Computed values

1. Ru4ZnSi3 (P-4m2): r²SCAN total magnetic moment per atom 0.00 μ_B/atom
2. Bi2O(SeO3)2 (P42/ncm): a fit to the RPA's screening (on r2SCAN's bands) screening wave vector 1.32 Å⁻¹
3. LiSc2Cu (F-43m): r2SCAN, for the best-conducting or the mean polarisation (remark: above a zero of ε1 at 3.48 eV that is too damped to count) energy of the first plasmon for the polarisation of highest conductivity or averaged over polarisations 7.16 eV
4. MgCd3Si4P8 (Cc): HSEsol computed band-gap energy 2.33 eV
5. Cu7Ge2 (P-62m), element: Cu: r²SCAN average screening contribution to the Cu 2p3/2 shift 0.10 eV
6. Mn3GeO8 (Cmmm): HSE06 total magnetic moment per atom 0.00 μ_B/atom
7. In3Te (R-3m): r2SCAN+rVV10 shear modulus μ 19 GPa, Young's modulus 49 GPa
8. Ni2Ga3 (P-3m1), element: Ni: r2SCAN, harmonic min ω_opt(Γ) (r2SCAN, < 0 if imaginary) 132 cm-1, highest zone-centre mode frequency from r²SCAN, neglecting LO–TO splitting 275 cm-1, DFT (r2SCAN) frequency of the lowest-lying period-doubling lattice mode (imaginary taken as negative) 79 cm-1, largest imaginary phonon frequency (r2SCAN, given as negative, 0 if none) 0 cm-1, ω_max (r2SCAN) 286 cm-1, phonon DOS centroid (r2SCAN) 177 cm-1